First-principles data

Calculations on intermetallic LaAu3 (space group P63/mmc, hexagonal) with PET-OMat-S (machine-learned potential) yield a formation energy from the elements of -0.71 eV per atom.
Calculations on a thin film exposing the (100) face of intermetallic MnPd2Ga (about 8 Å thick ({110} on the underlying tetragonal axes), with In for the outermost Ga) with HSE06 yield a magnetization M of 1.20 μB/atom.
Calculations on the (110) intermetallic Pd2Al surface (space group I4/mmm, tetragonal) (14.5 Å film) with PBEsol yield a work function φ of 4.79 eV.
With r²SCAN, we obtain for CsKI2O6 (space group Pm, monoclinic) an average distance d_avg from Cs to the 12 nearest atoms of 3.277 Å and an average distance d_avg from K to the 12 nearest atoms of 3.254 Å.
With r²SCAN, we obtain for Ta2VO6 (tantalum vanadium oxide) (space group Cm, monoclinic) (remark: doubtful: the gap is so narrow that the bands may be crossed or inverted) a calculated band-gap energy of 0.08 eV.
With AM05, we obtain for the (110) intermetallic Ba5Mg surface (space group P4/mmm, tetragonal) (6.1 Å film) (remark: doubtful: it includes the strain energy of another functional's geometry) a surface energy of 0.50 J/m2.
Calculations on the (110) barium fluorosilicate surface (space group Fm-3m, cubic) (12.1 Å film) with optB88-vdW yield an E_vac − E_CBM of 2.83 eV.
With MACE-MPA-0 (machine-learned potential), we obtain for intermetallic La3IrNi2Sn3 (space group P-62m, hexagonal) a GH of 37.91 GPa, a Young's modulus (Voigt–Reuss–Hill average) of 98.25 GPa, a second-order elastic constant C11 of 117.6 GPa, a second-order elastic constant C12 of 53.87 GPa, a second-order elastic constant C13 of 64.44 GPa and a second-order elastic constant C33 of 122.6 GPa.
Calculations on O_{i}^0 in Tl2SeI4 (space group I4/mmm, tetragonal) (28-atom cell, from the pure elements) with LDA yield a formation enthalpy of -1.13 eV.
Calculations on the (100) Li3BrI2 surface (space group Imm2, orthorhombic) (10.9 Å film) with r2SCAN+rVV10 yield an E_vac − E_VBM of 6.84 eV.
With HSE06, we obtain for Sc_{Ca} (18-fold site) in intermetallic Ca3Au9Sn2 (space group C2/m, monoclinic) (1 in 6) a density of states N(E) averaged over approximately EF ± 0.4 eV of 0.337 states/eV per atom.
With TPSS, we obtain for a neutral Zn-on-Ti antisite (11-fold site) in Ti6ZnTe2 (space group P-62m) (27-atom cell, from the pure elements) (remark: doubtful: it includes the strain energy of another functional's geometry) a formation enthalpy of 1.25 eV.